r²SCAN run on hexagonal Hg₂NBr, Te_Br center (6-fold site), 1-in-8 replacement finished: calculated gap between filled and empty levels = 0.000 eV
r²SCAN run on GaZnCa₆ (100) (I4/mmm), 13.1 Å thick finished: work function = 2.9 eV
optPBE-vdW run on V₄SbSe₈ (001) (F-43m), 5.1 Å thick finished: work function = 5.1 eV
GAM run on RbCl₂F (010) (Cm), 4.6 Å thick finished: calculated smallest direct gap = 3.186 eV
GGA-PBEsol run on PdTe2 (P-3m1), Be substituting for Pd, 1 in 9 finished: density of states within about 0.4 eV of the Fermi level = 0.440 states/eV per atom
r²SCAN run on Ni₉SiSb₂ (P4/mmm) finished: lattice constant a = 3.631 Å, lattice constant c = 10.79 Å
HSE run on AlPt₂MgBa (100) (I-4m2), 8.6 Å thick finished: calculated band gap = 0.0 eV
GGA-PBEsol run on elpasolite CrNaK₂F₆ (110), 11.7 Å thick finished: electron affinity = 2.6 eV
GGA-PBEsol run on Sn₄AuCo (101) (P4/mmm), 3.7 Å thick finished: work function = 4.3 eV
r2SCAN+rVV10 run on Pd3Cu7 (P-1), Ag substituting for Pd (next to 12 Cu), 1 in 9 (remark: doubtful: it includes the strain energy of another functional's geometry) finished: substitution energy = 0.7 eV
SOGGA run on Al₂CoPt₆ (Fmmm) finished: net moment = 0.2 μB per atom
PET-MAD-S 1.6 (machine-learned potential) run on Zn₂AgMg (I4/mmm), Ga_Zn center, 1-in-16 replacement finished: substitution energy = 0.1 eV
r²SCAN run on Al₃Mn (100) (P4₂/mnm), 9.3 Å thick (remark: doubtful) finished: density of states within about 0.2 eV of the Fermi level = 0.463 states/eV per atom, spin polarisation near the Fermi level = -0.48 %, largest spin moment on one atom = 3.831 μB
GGA-PBEsol run on Bi3Te2Se2 (C2/m), (110) surface, 8.3 Å film finished: density of states within about 0.2 eV of the Fermi level = 0.253 states/eV per atom
HSE run on Hf3TiSe8 (P1) finished: mean distance from Ti to its 7 nearest neighbours = 2.655 Å
HSE run on Sc5Si3 (P63/mcm), As substituting for Sc (8-fold site), 1 in 20 finished: substitution energy = 2.1 eV
r²SCAN run on Ir₃MnLa₂P₄ (P-4m2), Ti_Mn center, 1-in-4 replacement (remark: doubtful: the result may have an error that comes from the set-up or the analysis) finished: mean distance from the doped site to its 4 nearest neighbours = 2.492 Å
r2SCAN+D3(BJ)-ATM run on BiAlCd₂O₆ (R3), In_Cd center (site 2 of 2), 1-in-8 replacement finished: substitution energy = -1.0 eV
HSEsol run on Pd₃Fe₈Mn (Pmmm) finished: net moment = 2.5 μB per atom
HISS run on Ga₃TeSeS, Al_Ga center (next to 1 Ga, 1 S and 2 Te) in a sheet, x_Al = 16.7% finished: calculated widest gap near the Fermi level = 2.690 eV, calculated gap between filled and empty levels = 2.690 eV
HSE run on Ru₃Nb (I4/mmm) finished: calculated band gap = 0.0 eV [measured: Ru3Nb (phase not stated): band gap = 0 eV (a metal, no gap)]
r2SCAN+rVV10 run on CuCNS (P6₃mc), Pd_Cu center, 1-in-8 replacement finished: substitution energy = 1.2 eV
GGA-PBEsol run on Cd₂SSe (Pmmn) finished: density of states within about 0.4 eV of the Fermi level = 0.272 states/eV per atom
HSE run on Pd₆YCa (P-6m2), V_Y⁰ center, supercell of 48 atoms finished: density of states within about 0.4 eV of the Fermi level = 0.402 states/eV per atom